DFT results

According to r²SCAN+rVV10, a rearranged configuration of a-SiO$_{2}$ with free surface OH after HCl adsorption at 5.5 molecules/nm² (surface area of 1.45 nm² per cell) (remark: a rebuilt layer, which a real surface needn't reach; one patch of a glass that a learned potential made) has a mean net atomic charge (Bader) of added Cl with 1 Si neighbors of -0.78 e and a r(Cl-Si), average bond length for added Cl atoms bonded to 1 Si of 2.025 angstrom.
According to r²SCAN, a Zn atom (bonded to 5 O; 3.03 Å from the defect) at interstitial H (charge +1; as a hydroxyl; nearest metals Ga at 2.5 Å, Zn at 2.6 Å, Zn at 2.6 Å, Ga at 2.7 Å and In at 2.7 Å) in amorphous 1:1:2 indium-gallium-zinc oxide (remark: not checked against measurements; a learned potential made the glass; without the cell's charged background, about 0.2 eV higher per unit of positive charge; with the core hole its sign may differ) has a Zn 1s XPS binding energy shift (initial-state approximation) referenced to the mean of all Zn sites in the defect-free film of 0.34 eV and a defect-induced initial-state shift in the Zn 1s binding energy of the same atom of 0.01 eV.
At the B3LYP-D4/C-PCM level, the third transition state in the aqueous cleavage of the Si-H bond of Si(OH)2F-H by F⁻ (3 further explicit waters, etchant at 1 mol/L, associative path; at this point: 2 H transfers) shows a distance between the central Si and the leaving H of 4.326 angstrom and a magnitude of the imaginary vibrational frequency of 1335 cm^-1.
At the PBE0-D3(BJ) level, the gas-phase reaction GeMe3(OEt) → GeHMe3 + MeCHO (remark: not checked against measurements) shows an enthalpy of activation at 298 K (one step) of 245.0 kJ/mol and an entropy of activation at 298 K and 1 bar (one step) of -8 J/(mol K).